Calculated properties

formula	symmetry	system	functional	result
tetragonal Al4P3Sb	I-42m	using the Ga4P3Sb cell parameters	rSCAN	calculated energy gap 1.37 eV
tetragonal Au2HgGeTe4	I-42m	+0.5% uniaxial deformation along [100]	r2SCAN+SOC	mean density of states in a window of roughly ±0.2 eV centred on E_F 0.100 states/eV per atom
cubic CaLaAgCu	F-43m	-	r2SCAN	B_0 52 GPa
hexagonal Mn2CSb	P63/mmc	using the Nb2CSb cell parameters	HSE06	lowest optical phonon frequency at Γ (imaginary shown as negative) 47.10 cm^-1